DFT results

When indium-site ruthenium (Ru_{In}) (site 3 of 4) in triclinic In₄NP₂As (P1) (1 in 16) is calculated with mBEEF (remark: doubtful: it includes the strain energy of another functional's geometry), the substitution energy is 2.09 eV.
When a neutral vacancy on the tin sublattice (V_{Sn}) (next to 2 Si and 2 Sn) in orthorhombic ordered Sn₀.₅Ge₀.₁₂₅Si₀.₃₇₅ (Amm2) (32-atom cell, from the pure elements) is calculated with GGA-PBEsol, the formation energy is 2.42 eV.
When cubic BaSrCoVO₆ (F4̄3m) is calculated with PET-OMat-S (machine-learned potential) (remark: doubtful: the cell and its end members may not have kept one structure), the energy of mixing from Sr2CoVO6 and Ba2CoVO6 in the Fm-3m structure is 18.38 meV/atom.
We ran r2SCAN meta-GGA on monoclinic ordered BaSb₀.₅As₀.₅ (Cm) and found that its energy of mixing from BaSb and BaAs in the C2/m structure is 23.68 meV/atom and its density of states within about 0.4 eV of the Fermi level is 0.206 states/eV per atom.
We ran HSE06 hybrid DFT on sulfur-site phosphorus (P_{S}) (site 2 of 2) in monoclinic Ge₃S₂Se (P2₁/m) (1 in 8) (remark: doubtful: it includes the strain energy of another functional's geometry) and found that its substitution energy is 1.02 eV.
When tetragonal Y₃AgZn₂ (P4/mmm) is calculated with OFR2, the density of states within about 0.4 eV of the Fermi level is 0.796 states/eV per atom.
We ran r2SCAN meta-GGA on orthorhombic AgRh₃Pt₅ (Fmm2) and found that its density of states within about 0.4 eV of the Fermi level is 1.529 states/eV per atom, its shear modulus (Hill average) is 84.52 GPa, its Young's modulus (Hill average) is 227.6 GPa, its energy of mixing from Rh4Pt5 and Ag4Pt5 in the I4/mmm structure is 60.74 meV/atom, its Poisson's ratio (Hill average) is 0.346 and its longitudinal speed of sound in a polycrystal is 4.575 km/s.
We ran HSEsol on the (11-20) surface of Pb2CdSTe2 (P-3m1) (8.7 Å film) and found that its electron affinity is 3.73 eV.
We ran HSE06 hybrid DFT on the (010) surface of Ag2GaS3 (Cc) (6.0 Å film) and found that its density of states within about 0.2 eV of the Fermi level is 0.577 states/eV per atom.
When MgLaNi2Ga2 (P-3m1) is calculated with r2SCAN meta-GGA, the lattice constant a is 4.201 Å and the lattice constant c is 7.067 Å.
When monoclinic Zn₃SeTe₂ (Cc) is calculated with HISS+SOC, the calculated band gap is 2.21 eV.
We ran rMS-RPBEl on SrCuAs (I41md) and found that its calculated gap between filled and empty levels is 0.079 eV.